First-principles data

Au<sub>2</sub>SiO<sub>3</sub> (space group Cc, No. 9) / LDA (remark: doubtful: it relaxed to a cell whose proportions differ from the given one's by over 8%) / cell volume per atom 13 Å^3/atom
Sc<sub>6</sub>IrSb<sub>2</sub> (space group P-62m, No. 189), (10-10) face, 19.8 Å film / HSE12 / density of states within about 0.2 eV of the Fermi energy 0.587 states/eV per atom
CdHgC<sub>4</sub>N<sub>4</sub>Se<sub>4</sub> (space group P1, No. 1), Se-site Bi (Bi<sub>Se</sub>), 1 in 8 / DSH / computed largest gap near E<sub>F</sub> 2.809 eV / computed energy separation between the highest filled and lowest empty states 2.809 eV / total spin magnetic moment of the cell 1 Bohr magnetons / largest atomic spin magnetic moment 0.459 Bohr magnetons
Cu<sub>12</sub>Al<sub>3</sub>Sn (space group P-6m2, No. 187) / r2SCAN / cell volume per atom 13 Å^3/atom
Ta<sub>4</sub>NbC<sub>4</sub> (space group I4/m, No. 87) / SOGGA / density of states within about 0.4 eV of the Fermi energy 0.364 states/eV per atom
NaLa<sub>2</sub>FeO<sub>6</sub> (space group R-3, No. 148), La-site Zr (Zr<sub>La</sub>), 1 in 6 / DD-r2SCANH (remark: doubtful) / computed largest gap near E<sub>F</sub> 0.942 eV
Ca<sub>3</sub>InO (space group P6<sub>3</sub>/mmc, No. 194), (11-20) face, 6.8 Å film / PBEsol / computed E<sub>g</sub> 0.0 eV
NaCu2H2Se2O10 (space group C2/m) / r2SCAN / computed largest gap near E<sub>F</sub> 1.531 eV / computed energy separation between the highest filled and lowest empty states 0.000 eV
La<sub>5</sub>Lu<sub>3</sub>Si<sub>8</sub>O<sub>28</sub> (space group P1, No. 1) / r2SCAN+D3(BJ)-ATM / reciprocal of the direction-averaged inverse hole effective mass 4.996 m0
Sc<sub>4</sub>Pt<sub>2</sub>AuAg (space group R-3m, No. 166), (11-20) face, 4.7 Å film / PBEsol / γ<sub>surf</sub> 1.2 J m⁻²
TiMoSe<sub>2</sub>Te<sub>2</sub> (space group P3m1, No. 156), Se-site As (As<sub>Se</sub>) (next to 3 Ti), 1 in 8 / LDA / substitution energy E<sub>sub</sub> 1.5 eV
TiTaMn (space group I4mm, No. 107), (1 1 0) face, 10.7 Å film / HISS / density of states within about 0.2 eV of the Fermi energy 0.479 states/eV per atom
In4NAs3 (space group P-4m2), neutral In vacancy (next to 4 As), 32-atom cell / HSE06 (remark: doubtful) / total spin magnetic moment of the cell 0.000 Bohr magnetons / largest atomic spin magnetic moment 0.000 Bohr magnetons
W<sub>2</sub>GeSi<sub>3</sub> (space group P2<sub>1</sub>/m, No. 11) / r2SCAN+D3(BJ)-ATM / density of states within about 0.4 eV of the Fermi energy 0.118 states/eV per atom
InAl<sub>2</sub>NAs<sub>2</sub> (space group Cm, No. 8), N-site Si (Si<sub>N</sub>), 1 in 6 / PBEsol / density of states within about 0.4 eV of the Fermi energy 0.151 states/eV per atom
Cu3Ga8Ge4 (space group C2) / LDA / density of states within about 0.4 eV of the Fermi energy 0.312 states/eV per atom
SrBe2P2 (space group I4/mmm), (100) surface, 9.1 Å film / mTASK / electron affinity 2.4 eV
Ba<sub>4</sub>SbBiO (space group I4mm, No. 107), (1 0 0) face, 5.2 Å film / HSE06 / computed E<sub>g</sub> 1.1 eV
YMnSi (space group Pnma), neutral Y-on-Mn antisite, 24-atom cell / PBEsol+DMFT / maximum long-time d-shell magnetic moment in the paramagnetic phase 3.294 Bohr magnetons / maximum instantaneous local moment of a d shell 3.498 Bohr magnetons
double perovskite Ca<sub>2</sub>OsInO<sub>6</sub>, neutral interstitial F (F<sub>i</sub>), 40-atom cell, from the pure elements / AM05 (remark: not the ground state; doubtful: it includes the strain energy of another functional's geometry) / formation enthalpy -1.0 eV
cadmium germanium nitride (CdGeN<sub>2</sub>) (space group I-42d, No. 122), (1 1 0) face, 8.6 Å film / mTASK / VBM depth below vacuum 5.3 eV
TaNi<sub>4</sub>Al<sub>5</sub> (space group P4/mmm, No. 123) / r2SCAN / formation energy -0.6 eV/atom
Sc3Ni8In (space group R3m) / r2SCAN+rVV10 / density of states within about 0.4 eV of the Fermi energy 0.795 states/eV per atom
ScCu<sub>5</sub> (space group P6/mmm, No. 191) / TASK / density of states within about 0.4 eV of the Fermi energy 0.486 states/eV per atom